Within r²SCAN+rVV10, Zn/Ta co-doped zinc-blende GaN (8.33% Zn and 4.17% Ta, as fractions of cation sites) (relaxed lattice parameters and positions (zero stress), one Ga<sub>42</sub>Zn<sub>4</sub>Ta<sub>2</sub>N<sub>48</sub> SQS, no configurational averaging) (remark: not checked against measurements) is found to have a ΔE vs. wurtzite (B4) of 47.8 meV per formula unit.
AlMe2Cl adsorbed on bare wurtzite ZnO(10-10) (0.75 intact molecules per nm²) was studied in HSE06-D3//r²SCAN+rVV10 (remark: not checked against measurements; counts from the monomer, though the vapour can be largely dimers; at best metastable, as a reacted form is lower in r2SCAN+rVV10), where its adsorbate binding energy E<sub>b</sub> (more negative = stronger binding) equals -2.99 eV.
An ordered monolayer of the silanetriol C8H20O3Si (O-H* + R-Si(OH)3 → O-Si(OH)2R* + H2O, R = octyl) on OH-terminated α-quartz SiO<sub>2</sub>(0001) with 9.7 geminal OH groups per nm² (packing density 3.25 molecules/nm², 2 per supercell) was studied in BEEF-vdW on rev-vdW-DF2 geometries (remark: not checked against measurements; the silanes aren't cross-linked), where its reaction energy per molecule relative to the uncoated surface and gas-phase molecules (negative = favorable) equals -0.73 eV.
Within r²SCAN+rVV10, a C atom (bonded to O and 2 C, and to Mo of the surface; C-O 1.41 Å, C-C 1.47 to 1.51 Å, C-surface Mo 2.22 Å) of intact adsorbed hexafluoroacetylacetone (enol) on Mo(110) (clean surface) (adsorption density 0.89 nm⁻²) is found to have a vertical distance above the highest heavy atom of the adsorbate-free surface of 2.0 Å.